formula & space group & theory & cell volume per atom [Å^3/atom] \\
\hline
MgRh$_{6}$Si$_{4}$ & P-6m2, hexagonal & r²SCAN & 14.0 \\